{"formula": "the gas-phase dissociation Sc(OH)3 → Sc(OH)2 + OH", "xc": "PBE0-D3(BJ)//ωB97X-D3(BJ)", "remark": "not checked against measurements", "0 K bond dissociation energy [eV]": 5.26}
{"formula": "cleavage of the NbF2Cl–Cl bond in gas-phase NbF2Cl2", "xc": "r2SCAN-D4//ωB97X-D3(BJ)", "remark": "not checked against measurements", "0 K bond dissociation energy [eV]": 4.23}
{"formula": "the gas-phase dissociation LaCp2 → LaCp + Cp", "xc": "PBE0-D3(BJ)//ωB97X-D3(BJ)", "remark": "not checked against measurements; a ground state's spin is unsure", "0 K bond dissociation energy [eV]": 4.18}
{"formula": "gas-phase dissociation CH2NHMe → CH2=NH + CH3", "case": "parent molecule: methylaminomethyl radical", "xc": "CCSD(T)//ωB97X-D3(BJ)", "remark": "not checked against measurements", "0 K bond dissociation energy [eV]": 0.76}